formula; space group; functional; remark; magnetic moment [μB/atom]
Y3Cu2Ga; Cmcm; r²SCAN; the magnetic order is undecided; 0.09